DFT results

We ran rev-vdW-DF2//r2SCAN+rVV10 on the reaction HfCl4 → HfCl3* + Cl* at a full inhibitor layer of methanesulfonic acid (bound by MeSO3H → CH3SO3* + ½ H2; 5.7 per nm²), less one molecule per cell, on bare Ru(0001) (1.57 nm² cell) (remark: not checked against measurements; a product has no bond to the surface, and might desorb; includes a rearrangement of the surface; the inhibitors move aside, over an unknown barrier) and found that its ΔEr for forming the adsorbed products from the non-interacting reactants is -1.25 eV.